| Compound | Symmetry | System | Theory | Remark | Result |
|---|---|---|---|---|---|
| Ni$_{6}$MnS$_{8}$ | Fm$\bar{3}$m, no. 225 | - | r²SCAN | doubtful | formation energy -0.4 eV/atom |
| MgCu$_{2}$Se$_{2}$ | P$\bar{4}$m2, no. 115 | +1% strain applied along the [100] axis | PBEsol | - | volume per atom 19 Å³ per atom |
| MnI2 | P-3m1 | at 6 GPa | rev-vdW-DF2 | not the ground state | ΔV/V$_{0}$ -16.05 % |
| FeTe (iron telluride) | - | ultrathin sheet | PBEsol | doubtful: the cells may be in different spin or electronic states, so their differences needn't come from the stated change; without LO-TO splitting | top zone-centre optical mode 291 cm⁻¹ |
| ThSbSe | P4/nmm, no. 129 | - | SevenNet-0 (machine-learned potential) | - | lowest Γ-point phonon frequency excluding acoustic modes (imaginary reported as negative) 39.72 cm⁻¹ |
| Sn$_{2}$Ge$_{3}$Si$_{3}$ | Cm, no. 8 | - | r²SCAN | doubtful: it includes the strain energy of another functional's geometry | formation energy 0.1 eV/atom |
| Rb$_{2}$SnGeI$_{6}$ | P4/mmm, no. 123 | - | HSE06 | - | theoretical electronic band gap 0.2 eV |
| TiSnS4 | P-3m1 | -0.8% biaxial strain in the (0001) plane | SevenNet-0+D3(BJ) (machine-learned potential) | - | volume per atom 20 Å³ per atom |
| GeSn4C | Cm | - | PBEsol | - | DOS within ~0.2 eV of E$_{F}$ 0.147 states/eV per atom |
| PbZnTe2 | P-4m2 | - | PBEsol | - | lowest Γ-point phonon frequency excluding acoustic modes (imaginary reported as negative) 30.15 cm⁻¹ |
| GeSi$_{5}$N$_{8}$ | I$\bar{4}$, no. 82 | ε$_{biax}$ = +3% in the (110) plane, all other strains zero | HSE06@PBE | - | theoretical electronic band gap 4.3 eV |
| Sc$_{2}$SeTe$_{2}$ | - | ultrathin sheet, uniaxially strained in-plane by +3%, normal to a shortest lattice vector, remaining dimensions unchanged | r²SCAN | - | E$_{vac}$ − E$_{VBM}$ 5.8 eV |
| InScO$_{3}$ | R32, no. 155 | - | SevenNet-l3i5 (machine-learned potential) | - | G$_{H}$ 64.43 GPa; E$_{Hill}$ 170.8 GPa; C11 268.3 GPa; C12 141.3 GPa; C13 111.7 GPa; C33 218.8 GPa |
| VW | Cmmm | -2% biaxial strain in the (001) plane | r²SCAN | - | Fermi-level density of states 0.848 states/eV per atom; avg. Fermi velocity v$_{F}$ 5.305 10⁵ m/s |
| Zn$_{2}$HfZrO$_{6}$ | P4/mmm, no. 123 | - | PBE | - | volume per atom 14 Å³ per atom |
| Ag9InSn2 | P-6m2 | -1.2% biaxial strain in the (11-20) plane | PBEsol | - | DOS within ~0.4 eV of E$_{F}$ 0.316 states/eV per atom |